Calculated properties

B2 CoFe (space group #221), +1% uniaxial strain along [111]; GGA-PBEsol; near-Fermi-level density of states (DOS, window half-width ≈ 0.2 eV) 0.756 states/eV per atom; average Fermi velocity 3.708 10⁵ m/s; DOS spin polarization near E_F -59.14 %; largest local spin magnetic moment μ_spin 2.721 Bohr magnetons; energy difference ΔE with respect to the unstrained lattice 1.074 meV/atom; uniaxial stress (tension positive) 3.398 GPa; vs expt.: unstrained CoFe (Pm-3m): ordered moment 2.8 μB (for Fe, ordered alloy, approximate, neutron diffraction and magnetization)
PbAs2O6 (space group #162); vdW-DF; calculated energy band gap 1.70 eV
WSiC2 (space group #160); RPBE; near-Fermi-level density of states (DOS, window half-width ≈ 0.2 eV) 0.409 states/eV per atom; average Fermi velocity 3.319 10⁵ m/s
chromium tantalum oxide (CrTaO4) (space group #31), spins ferromagnetic; vdW-DF-C09; net magnetic moment μ 0.50 μB/atom